Calculations on the gas-phase addition Nb((CH3)3CN)(N(CH3)2)3 + H2O → Nb((CH3)3CNH)(N(CH3)2)3(OH) with ωB97X-D3(BJ) yield a first reactant's Hirshfeld charge on niobium of 0.78 e, a r(H-O) for the reacting bond of reactant 2 of 0.96 Å and a Mayer bond order of the reacting H-O bond in the second reactant of 1.00.
Calculations on the gas-phase oxidative addition NbCp(CO)3 + Si2H6 → Nb(SiH3)2Cp(CO)3 with ωB97X-D3(BJ) yield a first reactant's Hirshfeld charge on niobium of 0.40 e, a Si–Si distance of the second reactant's reacting bond of 2.33 Å, a second-reactant Si–Si Mayer bond order for the bond that reacts of 0.95 and a Hirshfeld stockholder charge on the Si atom where the second reactant reacts of 0.2 e.